First-principles data

[PBE] Hf2GeSiO8 (I-4), substitutional Ta on the Hf site (Ta_Hf) (site 2 of 2), 1 in 4: cell parameter a = 4.828 Å, c lattice constant = 10.44 Å, average of the 8 shortest interatomic distances from the doping site = 2.180 Å, change in cell volume per atom = -0.767 %